Computed values

Compound; Space group; System; Functional; Remark; Result
InGaZnO4 in the amorphous phase; -; "Zn atom (bonded to 5 O; 3.82 Å from the defect) at an O vacancy holding one H (charge +1; as H on metal; the missing O was bonded to 2 In, 1 Ga and 1 Zn; nearest metals Ga at 1.7 Å, In at 2.4 Å, Zn at 2.6 Å, In at 2.8 Å and Zn at 3.2 Å)"; r²SCAN; "such values missed their lab check; a learned potential made the glass"; "⁶⁷Zn C_Q 41.1 MHz; quadrupole asymmetry parameter η 0.67"
an extra Ru atom in amorphous Ru50Zr50; -; relaxed from the largest voids, mean over sites; r²SCAN; "this method missed its lab check; a learned potential made the glass; single hops understate the barrier to diffusion"; migration barrier of the lowest-energy single hop, relative to its starting site 1.13 eV
α-cristobalite SiO2(101) surface with 4.9 single silanol groups per nm²; -; "N atom (in C4H11NSi; bonded to 2 C and Si; accepting an H bond from O) of the adsorbed product of the step O-SiMe2(NMe2)* + H → O-SiMe2(NMeCH2)* + H2 (earlier: SiMe2(NMe2)2 binds at O-H and loses NMe2 as HNMe2), surface coverage 0.61 nm⁻²"; HSE06 ΔSCF on r2SCAN+rVV10 geometries; "its lab check passed, but had no case like this; the product may have lower forms"; N 1s BE (vs. E_vac of the adsorbate-free surface, one-point calibration to experiment) 404.82 eV
bare Ru(0001); -; "reaction RuO4 → RuO3* + O* at a full inhibitor layer of 3-hexyne (bound by hexyne → C6H9* + ½ H2; 3.2 per nm²), 1.57 nm² cell"; optB88-vdW//r2SCAN+rVV10; "not checked against measurements; from a constrained structure, not a true saddle; its electronic state is in doubt; the top may be a constrained point on the way into the layer"; "transition-state level, with the zero of energy at the separated reactants -0.83 eV; ETS(inhibited) − ETS(uninhibited), each at its best site 3.73 eV"
bare Cu(111); -; ordered monolayer of the thiol C11H22S (R-SH → RS* + ½ H2, R = undec-10-enyl), 5.21 molecules per nm², 2 per cell; rev-vdW-DF2; "not checked against measurements; without the metal adatoms that real thiolates bind"; "average reaction energy per adsorbate (uncoated surface and gas as reference, negative = favourable) -1.92 eV; SAM formation energy per area vs the unfunctionalized surface and gas-phase precursor (favorable when negative) -10.0 eV/nm²"
amorphous HfO2 with a surface OH density of 6.7 nm⁻²; -; N atom (bonded to 2 C, and to Hf of the surface) of intact adsorbed pyridine, surface coverage 0.84 nm⁻²; PBEsol ΔSCF on r2SCAN+rVV10 geometries; "not checked against measurements; one small patch, and a learned potential made the glass"; core-level N 1s binding-energy shift (relative to N bonded to 2 C in gaseous pyridine) -0.41 eV
gaseous SiClBr2I; -; name: dibromochloroiodosilane; ωB97X-D3(BJ); -; angle between the Si–Cl and Si–I bonds 110 deg
AlN glass; -; reaction Al-N + HBr → Al-Br + H-N of one molecule with one Al-N bond, at one 2.06 Å bond picked as typical, with the attacked Al bonded to 4 N, and the leaving N to 5 Al at angles of 90°, 96°, 110° and 154° to the bond; r2SCAN+rVV10; "this method missed its lab check on reaction energies; a learned potential made the glass; other bonds change too; the search is unsure in glasses with a metal; the molecule falls apart with no barrier; the attacked bond doesn't fully break; includes a lasting rearrangement of the glass"; reaction energy ΔE referenced to the isolated molecule and the bare glass, negative if favorable 3.49 eV
β-Si3N4; P63/m; Fe migration by the interstitial mechanism, path: the lowest for long-range travel along one line, charge 0; r²SCAN; "the supercell may bias an open shell's anisotropy; not checked against measurements"; "lowest principal value of the elastic dipole difference, saddle point minus orientation-averaged ground state (positive = expansive) 0.2 eV; second-largest eigenvalue of the migration dipole tensor P_sad − ⟨Pgs⟩, ground state averaged over its orientations, positive sign for dilation 2.1 eV; largest eigenvalue of ΔPij = Pij(saddle) − ⟨Pij(ground state)⟩ averaged over orientations (positive for lattice expansion) 4.9 eV"
gaseous Ir(Me-amd)2; -; name: bis(N,N'-dimethylacetamidinato)iridium; ωB97M-V//ωB97X-D3(BJ); not checked against measurements; vertical IP 6.11 eV
rutile NiF2; P4_2/mnm, no. 136; -; r2SCAN+rVV10//rev-vdW-DF2; "not checked against measurements; open d shells are described poorly without a U"; "Gibbs free energy of formation at 200 °C from solid Ni and F2 gas at 1 bar (harmonic approximation) -2.037 eV atom⁻¹; Gibbs free energy of formation at 300 °C from solid Ni and F2 gas at 1 bar (harmonic approximation) -1.983 eV atom⁻¹; Gibbs free energy of formation at 400 °C from solid Ni and F2 gas at 1 bar (harmonic approximation) -1.930 eV atom⁻¹"
reaction cyclo[C(CH2CH3)CH2CH2CHCH]* → EtCpH* + H* on Al/Ir-terminated IrAl(110); -; EtCpH: 1-ethylcyclopentadiene; RPBE//rev-vdW-DF2; the barrier may be too low, as DFT didn't follow the whole path; energy barrier for the surface reaction from the adsorbed initial state 0.65 eV
gas-phase reaction GaMe2 → GaMe + Me; -; -; r2SCAN-D4//PBE0-D3(BJ); not checked against measurements; bond dissociation energy at 298 K (as an enthalpy) 141.4 kJ mol⁻¹
2H-MoS2; P63/mmc; interstitial B; HSE06; -; "shortest B–S bond length, q = +3 1.98 Å; shortest B–S bond length, q = +1 1.86 Å; shortest B–S bond length, q = -1 1.70 Å"
zinc blende AlN co-doped with 25% Mg and 25% Si on the cation sites; -; stress-free, Al24Mg12Si12N48 SQS supercell, one configuration; r2SCAN+rVV10; -; "Q_Bader(Al), mean 2.49 e; Q_Bader(Si), mean 3.13 e; Q_Bader(Mg), mean 1.69 e; Q_Bader(N), mean -2.45 e"
one As atom filling a single Al vacancy in the top atomic layer of the Al-terminated (110) facet of Al3Ta; -; -; r2SCAN+rVV10 on rescaled rev-vdW-DF2 geometries; the same calculation in rev-vdW-DF2 missed its lab check on pure metals; "substitution energy E_sub with AsH3 gas minus 3/2 H2 as the As reservoir and solid Al as the Al reservoir -1.01 eV; segregation energy E_seg with respect to the same type of site at a depth of 5.3 Å (negative if this site is favoured) -1.38 eV"
an adatom of Ni on free-standing monolayer 2H-WSe2; -; -; HSE06; "a hybrid suits the metal reservoir poorly; not checked against measurements"; ΔHf(q = 0) vs fcc Ni 2.02 eV
Pt; Fm-3m; free-standing 0.69 nm thick (110) film, 5 atomic layers, 300 K, current along [001]; PBEsol + non-self-consistent spin-orbit coupling; not checked against measurements; "width-normalized ballistic conductance at ΔEF = -0.2 eV 9.26 G₀/nm; width-normalized ballistic conductance at ΔEF = -0.1 eV 10.5 G₀/nm; width-normalized ballistic conductance at ΔEF = +0.1 eV 8.90 G₀/nm; width-normalized ballistic conductance at ΔEF = +0.2 eV 8.53 G₀/nm"
a single Mg adatom at a close-packed step of Mo(110); -; -; r2SCAN+rVV10; the slab's magnetism may be an artefact; adatom energy at the step bottom relative to the terrace -0.647 eV
an isolated pair of neutral K and Cu atoms; -; lowest electronic state found, spin-unrestricted; scalar-relativistic r2SCAN; -; "⟨S^2⟩ at 1.1 Å separation 0.00; ⟨S^2⟩ at 1.2 Å separation 0.00; ⟨S^2⟩ at 1.3 Å separation 0.00; ⟨S^2⟩ at 1.4 Å separation 0.00; ⟨S^2⟩ at 1.5 Å separation 0.00; ⟨S^2⟩ at 1.6 Å separation 0.00"
the aqueous cleavage of the Si-Ge bond of SiH(GeH3)F-GeH3 (a cluster model of SiGe) by OH⁻; -; 3 further explicit waters, etchant at 1 mol/L, associative path; r2SCAN-D4/SMD//B3LYP-D4; this method missed its lab check; "free energy of the pre-reaction complex with respect to the isolated reactants at 25 °C 36.8 kJ mol⁻¹; free energy of intermediate 1 (adduct) at 25 °C with respect to the separated reactants -23.2 kJ mol⁻¹; Gibbs energy at 25 °C of the second transition state, where the silicon–germanium bond breaks, referenced to infinitely separated reactants -12.1 kJ mol⁻¹; Gibbs free energy of the second intermediate (bond cleaved, new group on the central atom) relative to the separated reactants at 25 °C -19.7 kJ mol⁻¹; ΔG(TS3, H transfer) vs. separated reactants at 25 °C -25.8 kJ mol⁻¹; free energy of the product complex with respect to the isolated reactants at 25 °C -97.6 kJ mol⁻¹"
bare W(110); -; "reaction Hf(NMe2)4 → C8H23HfN4* + H* (by C-H scission; Hf(NMe2)4 = tetrakis(dimethylamido)hafnium) at a full inhibitor layer of methanesulfonic acid (bound by MeSO3H → CH3SO3* + ½ H2; 6.1 per nm²), less one molecule per cell,, 1.48 nm² cell"; optB88-vdW//r2SCAN+rVV10; "not checked against measurements; a product has no bond to the surface, and might desorb; the inhibitors move aside, over an unknown barrier"; adsorbed-product state energy with respect to the isolated reactants -0.42 eV
4H-SiC; P63mc; La on C's site, on the 2b site with 4 Si neighbours at a mean 1.88 Å; r2SCAN with HSE06 band edges; "such peaks were too low in GaN; this method missed its lab check on levels"; PL band maximum ħω_max for radiative capture of a VBM hole in charge state -1 2.13 eV
gas-phase dissociative electron attachment e⁻ + SnMe3(SiCl3) → SnMe2(SiCl3) + CH3⁻; -; -; PBE0-D3(BJ)//ωB97X-D3(BJ); not checked against measurements; reaction threshold energy from thermochemistry at 0 K 2.90 eV